Relaxed structures from a DFT study of interstitial H at the threading screw (c-type) dislocation in AlN (P63mc)

They can include metastable forms and reference structures, such as a clean host or a free molecule. Learned potentials proposed many of the starting structures, and made any amorphous part.

The defect in the dipole's cell (Al336HN336, charge +1), relaxed in r2SCAN:
673
Lattice="17.0646 -18.8737 2.4891 20.2065 18.8737 -2.4891 0 0 9.9566" pbc="T T T"
N 26.645 11.682 -1.425
N 17.378 11.675 -1.329
N 15.845 14.33 -1.315
N 20.46 11.693 -1.208
N 23.554 11.692 -1.241
N 18.912 14.407 -1.104
N 22.009 14.403 -1.056
Al 14.231 9.888 -1.017
Al 26.672 9.882 -0.881
Al 15.8 7.222 -0.82
Al 17.352 9.884 -0.763
Al 15.799 12.539 -0.82
N 20.454 17.109 -0.806
Al 25.117 7.192 -0.748
Al 20.454 9.888 -0.655
Al 23.562 9.888 -0.694
Al 25.12 12.579 -0.682
Al 17.344 4.506 -0.551
Al 18.899 7.192 -0.644
Al 22.007 7.192 -0.619
Al 18.901 12.584 -0.625
Al 22.01 12.584 -0.579
Al 20.448 4.501 -0.458
Al 23.567 4.499 -0.509
Al 17.343 15.27 -0.518
Al 20.457 15.277 -0.396
Al 18.894 1.811 -0.222
Al 22 1.813 -0.207
N 31.423 1.926 -0.103
N 4.921 4.507 -0.115
Al 23.517 -0.882 0.141
Al 1.82 0.883 0.078
Al 4.907 0.882 0.082
Al 36.004 0.881 0.122
N 7.984 4.616 0.093
Al 14.116 -0.921 0.199
Al 7.946 0.926 0.244
Al 32.928 0.872 0.224
H 30.667 1.334 0.235
N 9.338 2.077 0.171
N 32.865 4.527 0.188
N 27.963 -2.062 0.278
Al 26.571 -0.904 0.331
N 9.601 7.207 0.404
Al 15.767 -3.578 0.495
Al 25.073 -3.601 0.549
Al 6.46 3.595 0.475
N 11.068 -4.501 0.595
N 11.162 4.506 0.588
N 11.157 9.891 0.551
N 29.787 -4.489 0.689
Al 11.066 1.499 0.672
N 29.763 4.521 0.651
Al 12.666 -3.528 0.821
Al 29.692 -1.52 0.795
Al 7.982 6.348 0.807
N 12.711 7.206 0.763
Al 26.597 -6.351 0.909
Al 31.366 3.601 0.905
Al 9.451 3.773 0.88
N 28.195 7.186 0.868
N 14.26 9.901 0.884
N 7.979 -4.486 1.048
Al 28.066 -3.775 0.976
N 12.874 1.963 1.037
N 26.635 9.873 1.018
N 31.508 -1.95 1.128
N 28.589 1.754 1.091
N 26.658 4.453 1.122
N 14.282 4.555 1.099
N 15.818 7.213 1.08
N 25.094 7.174 1.148
N 17.362 9.903 1.136
N 15.805 12.607 1.075
Al 11.133 -6.283 1.172
N 9.566 -1.735 1.215
Al 11.12 6.304 1.169
N 20.452 9.895 1.246
N 23.545 9.89 1.206
N 25.092 12.594 1.22
Al 9.575 -8.986 1.309
Al 29.74 -6.298 1.283
N 4.903 -4.477 1.339
N 17.344 4.475 1.349
Al 29.794 6.296 1.263
N 18.902 7.185 1.256
N 21.998 7.181 1.283
Al 12.674 8.996 1.323
N 18.905 12.61 1.274
N 21.999 12.601 1.321
N 20.442 4.476 1.444
N 23.553 4.468 1.395
N 17.347 15.317 1.373
Al 8.018 -6.299 1.543
Al 9.566 -3.616 1.503
N 6.432 -1.775 1.52
Al 28.278 3.579 1.526
Al 28.224 8.981 1.456
Al 14.223 11.687 1.482
N 20.449 15.304 1.501
Al 31.335 -3.679 1.649
N 34.408 -1.743 1.623
N 15.764 1.749 1.584
N 25.051 1.761 1.601
Al 12.704 3.682 1.559
Al 14.236 6.344 1.578
Al 26.676 6.282 1.628
Al 15.788 9.007 1.625
N 3.353 -1.77 1.66
N 18.87 1.771 1.679
N 21.963 1.777 1.694
Al 25.11 8.978 1.712
Al 17.34 11.691 1.749
Al 26.654 11.65 1.658
Al 15.763 14.392 1.743
Al 17.333 6.298 1.817
Al 18.893 8.991 1.801
Al 22.002 8.989 1.833
Al 23.557 11.681 1.837
Al 6.471 -3.609 1.908
Al 15.769 3.607 1.918
Al 20.443 6.296 1.917
Al 23.557 6.293 1.863
Al 20.448 11.687 1.868
N 17.3 -0.929 1.997
N 20.421 -0.922 1.997
N 1.801 0.925 1.979
N 4.905 0.93 1.987
N 35.947 0.933 2.017
Al 25.121 3.609 1.976
Al 18.885 14.385 1.971
Al 22.003 14.378 2.021
Al 3.361 -3.601 2.068
N 14.092 -0.976 2.119
N 23.528 -0.929 2.052
N 7.95 0.94 2.109
N 32.735 0.961 2.14
Al 18.878 3.603 2.082
Al 21.989 3.608 2.102
N 26.573 -0.974 2.217
Al 7.887 -0.887 2.216
Al 10.673 -0.717 2.199
Al 14.131 0.946 2.19
N 18.878 -14.373 2.32
N 18.871 -3.61 2.267
N 21.984 -3.613 2.297
Al 4.898 -0.911 2.328
Al 32.78 -0.949 2.251
Al 17.306 0.91 2.343
Al 20.442 17.069 2.265
N 15.764 -14.366 2.407
N 20.43 -6.295 2.446
N 15.752 -3.617 2.39
Al 1.805 -0.909 2.366
Al 35.963 -0.907 2.366
Al 29.133 0.631 2.369
Al 20.407 0.911 2.384
Al 23.464 0.911 2.388
N 10.978 0.999 2.434
N 6.476 3.621 2.381
N 17.323 -11.684 2.504
N 20.431 -11.678 2.48
N 18.877 -8.988 2.518
N 17.32 -6.297 2.492
N 25.092 -3.64 2.456
Al 26.293 0.77 2.458
N 23.526 -11.647 2.604
N 15.771 -8.997 2.625
N 21.982 -8.98 2.556
N 23.542 -6.309 2.55
N 29.608 -1.055 2.58
N 14.213 -11.667 2.679
N 25.099 -8.999 2.742
N 14.21 -6.337 2.686
N 12.637 -3.681 2.726
Al 15.737 -1.768 2.731
Al 18.861 -1.782 2.675
Al 21.962 -1.787 2.706
Al 3.359 1.782 2.665
N 9.555 3.698 2.739
N 8.027 6.327 2.707
Al 20.43 -15.295 2.846
N 26.642 -6.336 2.808
N 28.168 -3.726 2.837
Al 6.439 1.785 2.768
Al 34.385 1.77 2.766
N 31.283 3.657 2.801
Al 17.334 -15.291 2.861
N 12.647 -8.988 2.876
Al 20.422 -4.48 2.925
Al 25.03 -1.828 2.855
Al 14.243 -15.282 3.024
Al 18.883 -12.595 3.025
N 11.089 -11.669 2.98
Al 17.325 -4.478 2.97
Al 23.517 -4.498 3.022
Al 9.495 1.852 3.04
Al 4.912 4.485 2.961
Al 15.786 -12.588 3.122
Al 21.974 -12.588 3.076
Al 17.337 -9.895 3.139
Al 20.428 -9.888 3.107
Al 18.88 -7.184 3.073
Al 21.971 -7.183 3.107
N 11.084 -6.303 3.073
N 11.161 6.281 3.069
Al 23.513 -9.875 3.227
N 9.536 -8.99 3.208
Al 15.792 -7.201 3.19
N 29.779 -6.281 3.183
Al 14.241 -4.537 3.174
Al 28.115 -1.91 3.175
Al 7.98 4.523 3.224
Al 32.897 4.53 3.241
N 29.734 6.29 3.167
N 12.711 8.977 3.224
Al 14.237 -9.881 3.316
Al 25.064 -7.209 3.294
Al 26.589 -4.544 3.323
Al 12.725 -1.959 3.315
Al 12.689 -12.565 3.363
N 7.957 -6.331 3.444
N 9.423 -3.725 3.373
Al 31.305 1.926 3.375
N 28.058 3.678 3.418
N 28.193 8.986 3.356
N 14.264 11.682 3.379
Al 26.634 -9.88 3.481
Al 12.681 -7.198 3.47
N 31.291 -3.522 3.546
N 12.671 3.524 3.456
N 14.251 6.275 3.473
N 26.611 6.32 3.529
Al 9.567 7.193 3.475
N 15.809 8.982 3.523
Al 11.129 -9.887 3.612
Al 28.185 -7.193 3.598
N 25.083 8.99 3.612
Al 11.125 9.888 3.632
N 17.364 11.688 3.645
N 26.636 11.668 3.558
N 15.825 14.401 3.626
Al 11.101 -4.513 3.66
Al 11.075 4.498 3.685
Al 29.725 4.504 3.731
N 17.349 6.271 3.715
N 18.905 8.98 3.7
N 21.998 8.984 3.734
N 23.55 11.697 3.737
Al 9.568 -7.207 3.828
Al 29.702 -4.507 3.789
N 6.428 -3.577 3.818
N 10.963 -1.374 3.796
N 15.786 3.564 3.809
N 20.444 6.275 3.816
N 23.536 6.276 3.765
N 20.456 11.693 3.769
N 29.544 1.348 3.912
N 25.068 3.567 3.886
Al 12.664 7.192 3.853
Al 28.215 7.204 3.939
N 18.91 14.401 3.874
N 22.011 14.403 3.922
N 3.339 -3.573 3.967
N 18.884 3.574 3.98
N 21.979 3.574 4.002
Al 14.227 9.886 3.963
N 7.905 -0.869 4.064
N 14.122 0.865 4.104
Al 26.663 9.877 4.101
Al 15.788 12.58 4.134
Al 7.968 -4.595 4.164
Al 9.287 -2.057 4.199
N 4.881 -0.877 4.227
N 32.754 -0.858 4.164
N 26.489 0.846 4.238
N 17.303 0.877 4.235
Al 14.196 4.488 4.152
Al 26.608 4.588 4.227
Al 15.776 7.193 4.157
Al 25.092 7.217 4.23
Al 17.339 9.886 4.21
N 20.473 17.104 4.166
Al 31.079 -1.752 4.314
N 1.792 -0.879 4.265
N 35.944 -0.873 4.258
N 20.414 0.88 4.282
N 23.492 0.876 4.284
Al 12.451 1.764 4.259
Al 27.877 2.053 4.313
Al 18.883 7.191 4.332
Al 20.447 9.888 4.323
Al 23.553 9.896 4.284
Al 25.119 12.581 4.296
Al 4.902 -4.504 4.417
Al 17.31 4.496 4.424
Al 21.993 7.196 4.36
Al 18.898 12.58 4.352
Al 22.008 12.585 4.399
Al 20.426 4.502 4.52
Al 23.532 4.508 4.469
Al 17.349 15.265 4.456
N 15.804 -1.824 4.626
N 18.891 -1.811 4.574
N 22.001 -1.811 4.606
Al 34.35 -1.799 4.647
N 3.384 1.809 4.565
Al 15.701 1.804 4.603
Al 20.462 15.274 4.578
N 20.43 -15.262 4.746
Al 3.348 -1.808 4.744
Al 6.434 -1.809 4.657
N 25.125 -1.826 4.75
N 6.523 1.808 4.669
N 34.439 1.827 4.66
N 17.316 -15.26 4.761
N 20.441 -4.499 4.825
Al 18.849 1.81 4.75
Al 21.95 1.814 4.785
Al 25.005 1.831 4.764
N 14.195 -15.258 4.918
N 18.88 -12.578 4.925
N 17.332 -4.506 4.87
N 23.56 -4.507 4.925
N 9.707 1.856 4.898
N 4.943 4.498 4.864
N 15.764 -12.575 5.022
N 21.989 -12.571 4.977
N 17.331 -9.896 5.038
N 20.437 -9.884 5.008
N 18.885 -7.194 4.973
N 21.994 -7.189 5.008
N 28.291 -1.878 5.016
N 23.544 -9.876 5.126
N 15.789 -7.227 5.089
N 14.267 -4.615 5.07
N 12.911 -2.075 5.149
Al 17.343 -0.882 5.07
Al 20.434 -0.884 5.076
Al 23.542 -0.886 5.137
Al 1.827 0.885 5.054
Al 4.941 0.88 5.07
Al 35.999 0.886 5.082
N 8.062 4.515 5.115
N 32.91 4.613 5.131
Al 17.317 -17.089 5.166
N 14.212 -9.878 5.214
N 25.108 -7.206 5.191
N 26.676 -4.526 5.214
Al 14.303 -0.925 5.226
Al 8.135 0.922 5.173
N 31.517 2.052 5.227
N 12.652 -12.546 5.255
Al 18.886 -3.579 5.347
Al 26.725 -0.965 5.295
Al 32.947 0.92 5.258
Al 18.881 -14.394 5.399
N 26.67 -9.887 5.38
N 12.65 -7.207 5.373
Al 21.987 -3.584 5.375
N 9.614 7.196 5.373
Al 15.779 -14.394 5.487
N 11.092 -9.892 5.513
N 28.236 -7.2 5.496
Al 20.433 -6.279 5.525
Al 15.79 -3.595 5.457
Al 6.483 3.579 5.47
N 11.159 9.885 5.532
Al 17.338 -11.696 5.583
Al 20.43 -11.688 5.558
Al 18.885 -8.986 5.595
Al 21.977 -8.979 5.638
Al 17.341 -6.286 5.567
Al 23.534 -6.287 5.634
N 11.088 -4.504 5.559
Al 25.089 -3.597 5.556
Al 11.182 -1.499 5.648
N 11.182 4.502 5.579
N 29.713 4.501 5.629
Al 23.516 -11.672 5.692
Al 15.799 -9.002 5.706
N 9.538 -7.202 5.729
N 29.804 -4.499 5.683
N 12.707 7.192 5.749
Al 14.239 -11.674 5.752
Al 25.081 -8.992 5.822
Al 14.269 -6.348 5.78
Al 29.781 1.508 5.759
Al 9.584 3.527 5.801
Al 8.022 6.293 5.778
N 28.183 7.207 5.839
Al 26.637 -6.305 5.883
Al 12.798 -3.772 5.856
Al 28.197 -3.546 5.909
Al 31.436 3.785 5.896
N 14.262 9.884 5.862
Al 12.681 -8.995 5.954
N 9.374 -1.962 6.011
N 14.268 4.486 6.035
N 26.643 9.899 6.001
N 15.842 12.551 6.035
Al 11.125 -11.682 6.066
Al 11.13 -6.302 6.137
N 7.966 -4.553 6.068
N 27.983 1.963 6.129
N 26.596 4.557 6.133
N 15.811 7.19 6.053
N 25.076 7.211 6.131
N 17.368 9.879 6.109
N 12.682 1.735 6.201
Al 11.117 6.283 6.159
Al 29.777 6.311 6.232
N 18.902 7.179 6.233
N 20.454 9.893 6.224
N 23.544 9.904 6.185
N 25.105 12.606 6.196
Al 9.575 -8.992 6.284
Al 29.738 -6.286 6.274
N 4.902 -4.471 6.317
N 31.297 -1.698 6.281
N 17.343 4.477 6.327
N 21.994 7.186 6.261
Al 12.676 8.985 6.302
N 18.917 12.597 6.254
N 22.008 12.603 6.299
N 20.443 4.474 6.421
N 23.536 4.476 6.37
Al 28.229 9 6.436
Al 14.239 11.669 6.448
N 17.382 15.301 6.367
Al 8.012 -6.341 6.546
Al 9.544 -3.681 6.531
N 15.813 1.776 6.507
Al 12.681 3.616 6.489
Al 14.23 6.299 6.532
N 20.472 15.303 6.478
Al 31.303 -3.6 6.571
N 3.371 -1.767 6.644
N 34.454 -1.771 6.551
N 6.481 -1.747 6.553
N 25.073 1.763 6.641
Al 28.171 3.704 6.605
Al 26.654 6.348 6.632
Al 15.788 8.988 6.597
Al 26.678 11.687 6.636
N 18.889 1.772 6.651
N 21.987 1.77 6.684
Al 25.109 9.006 6.696
Al 17.361 11.657 6.726
Al 15.843 14.287 6.736
Al 17.334 6.296 6.794
Al 23.552 6.302 6.843
Al 18.9 8.981 6.779
Al 22.005 8.992 6.812
Al 20.459 11.683 6.847
Al 23.567 11.692 6.815
Al 6.477 -3.605 6.887
Al 15.775 3.61 6.896
Al 20.445 6.294 6.895
Al 3.367 -3.599 7.049
N 17.344 -0.929 6.976
N 20.447 -0.923 6.977
N 23.565 -0.927 7.031
N 1.832 0.924 6.954
N 4.951 0.931 6.965
N 36.008 0.931 6.986
Al 25.101 3.624 6.965
Al 18.918 14.371 6.952
Al 22.023 14.378 6.999
N 17.333 -17.06 7.063
N 14.299 -0.941 7.091
N 32.976 0.943 7.129
N 8.158 0.977 7.093
Al 18.883 3.604 7.058
Al 21.992 3.605 7.085
N 18.886 -3.611 7.248
N 26.757 -0.971 7.199
Al 8.114 -0.945 7.162
Al 33.005 -0.889 7.25
Al 11.575 0.714 7.181
Al 14.36 0.887 7.201
Al 26.679 0.941 7.235
Al 20.488 17.065 7.25
N 18.887 -14.375 7.299
N 21.999 -3.612 7.274
Al 1.826 -0.909 7.343
Al 4.937 -0.909 7.31
Al 36.006 -0.909 7.334
Al 30.216 -0.68 7.303
Al 17.345 0.912 7.317
N 15.773 -14.364 7.386
N 20.438 -6.297 7.425
N 15.775 -3.62 7.363
N 11.268 -1.003 7.414
Al 20.432 0.91 7.363
Al 23.532 0.911 7.379
N 6.499 3.618 7.365
N 17.33 -11.682 7.483
N 20.442 -11.683 7.459
N 18.884 -8.99 7.496
N 21.992 -8.987 7.537
N 17.329 -6.301 7.468
N 23.552 -6.302 7.532
N 25.114 -3.617 7.45
N 23.55 -11.678 7.588
N 15.779 -8.99 7.605
N 29.913 1.057 7.559
Al 3.389 1.782 7.639
N 14.228 -11.643 7.651
N 25.106 -9.003 7.719
N 14.225 -6.325 7.68
N 12.694 -3.698 7.715
Al 18.889 -1.782 7.657
Al 21.992 -1.785 7.681
Al 6.513 1.768 7.703
N 9.613 3.681 7.707
N 8.04 6.337 7.669
Al 17.34 -15.291 7.839
Al 20.443 -15.296 7.823
N 26.661 -6.337 7.773
N 28.234 -3.672 7.814
Al 15.809 -1.785 7.752
Al 25.115 -1.774 7.792
Al 34.505 1.796 7.769
N 31.365 3.723 7.756
N 12.648 -8.982 7.854
Al 17.339 -4.484 7.945
Al 20.435 -4.481 7.903
Al 4.925 4.478 7.943
Al 14.242 -15.271 7.984
Al 18.889 -12.596 8.003
N 11.089 -11.666 7.968
N 11.089 -6.279 8.038
Al 23.534 -4.485 8.004
Al 12.754 -1.853 8.02
Al 31.492 1.885 7.964
Al 15.791 -12.582 8.096
Al 21.986 -12.597 8.058
Al 17.342 -9.893 8.118
Al 20.434 -9.891 8.086
Al 18.887 -7.186 8.051
Al 21.98 -7.185 8.085
N 11.165 6.302 8.06
N 29.749 6.295 8.128
Al 23.527 -9.891 8.203
N 9.539 -8.971 8.185
Al 15.802 -7.197 8.177
N 29.784 -6.297 8.176
Al 14.271 -4.522 8.201
Al 26.625 -4.54 8.248
Al 8.008 4.536 8.153
Al 32.943 4.545 8.249
N 12.714 8.988 8.201
Al 12.716 -12.52 8.349
Al 14.245 -9.866 8.295
Al 25.076 -7.207 8.263
Al 9.525 1.959 8.294
N 28.197 8.981 8.335
N 14.268 11.678 8.349
Al 12.684 -7.188 8.443
N 7.998 -6.272 8.441
N 31.444 -3.7 8.444
N 9.578 -3.524 8.428
Al 28.149 -1.953 8.397
N 12.825 3.724 8.359
N 14.292 6.33 8.433
Al 26.637 -9.891 8.457
N 28.231 3.566 8.486
N 26.65 6.277 8.527
Al 9.569 7.196 8.458
N 15.821 8.997 8.498
Al 11.128 -9.875 8.592
Al 28.189 -7.198 8.581
Al 11.148 4.513 8.645
N 25.096 8.98 8.594
Al 11.123 9.883 8.609
Al 11.173 -4.497 8.658
Al 29.775 -4.511 8.744
Al 29.836 4.521 8.718
N 17.363 6.28 8.697
N 23.55 6.271 8.742
N 18.915 8.977 8.68
N 22.004 8.982 8.712
Al 9.585 -7.187 8.819
N 6.462 -3.562 8.778
N 11.285 1.37 8.778
N 15.819 3.577 8.806
N 20.456 6.274 8.795
Al 12.681 7.206 8.819
N 3.362 -3.572 8.948
N 29.915 -1.33 8.898
N 25.105 3.572 8.854
Al 28.235 7.195 8.926
N 14.344 0.867 9.048
N 18.908 3.575 8.958
N 22.004 3.576 8.983
Al 8.051 -4.486 9.122
N 8.125 -0.865 9.076
N 32.99 -0.859 9.108
Al 9.794 -1.762 9.229
N 1.828 -0.879 9.242
N 4.942 -0.876 9.203
N 36.011 -0.874 9.235
N 17.364 0.878 9.216
N 26.741 0.892 9.157
Al 28.403 1.777 9.162
Al 12.96 2.055 9.182
Al 26.695 4.496 9.198
Al 14.279 4.595 9.152
Al 31.595 -2.04 9.273
N 20.451 0.881 9.26
N 23.565 0.882 9.271
Al 4.935 -4.492 9.393
N 3.363 1.812 9.538
Al 6.544 -1.802 9.573
N 18.866 -1.808 9.557
N 21.981 -1.81 9.581
N 6.447 1.825 9.598
Al 15.811 1.81 9.645
Al 25.16 1.811 9.642
N 17.334 -15.258 9.74
N 20.444 -15.262 9.723
Al 3.392 -1.807 9.715
N 15.728 -1.808 9.653
N 25.076 -1.814 9.688
Al 34.474 -1.818 9.684
N 34.436 1.824 9.669
N 17.308 -4.497 9.848
N 20.428 -4.497 9.804
N 14.228 -15.245 9.888
N 18.884 -12.575 9.903
N 23.54 -4.508 9.903
N 12.547 -1.857 9.877
N 15.773 -12.564 9.997
N 21.993 -12.577 9.957
N 17.326 -9.883 10.017
N 20.434 -9.884 9.986
N 18.875 -7.189 9.952
N 21.985 -7.19 9.984
Al 17.356 -17.088 10.143
N 23.538 -9.883 10.1
N 15.766 -7.194 10.074
N 26.605 -4.614 10.142
N 14.189 -4.514 10.092
Al 17.308 -0.879 10.059
Al 20.42 -0.883 10.053
N 12.676 -12.532 10.247
N 14.213 -9.866 10.194
N 25.085 -7.23 10.162
N 12.638 -7.193 10.341
Al 18.871 -3.577 10.324
Al 18.893 -14.391 10.376
N 26.667 -9.887 10.358
Al 21.974 -3.582 10.352
Al 15.8 -14.379 10.461
Al 20.434 -11.689 10.536
N 11.095 -9.88 10.488
N 28.223 -7.202 10.483
Al 17.33 -6.276 10.549
Al 20.426 -6.277 10.503
Al 17.342 -11.686 10.561
Al 18.883 -8.982 10.574
Al 21.974 -8.98 10.613
Al 23.524 -6.291 10.605
Al 14.254 -11.659 10.739
Al 23.52 -11.676 10.661
Al 15.792 -8.98 10.685
N 9.542 -7.193 10.716
Al 25.07 -9.006 10.798
Al 14.229 -6.292 10.752
Al 12.681 -8.979 10.932
Al 11.136 -11.67 11.038
N 17.327 -17.059 12.044
